Cs₆Ge₃Br₂Cl₁₀ (Cm, no. 8) by r²SCAN+rVV10 -> V/N 34.8 Å3/atom
RbBa2Nb3O10 (P4/mmm) by r2SCAN meta-GGA -> V/N 15.4 Å3/atom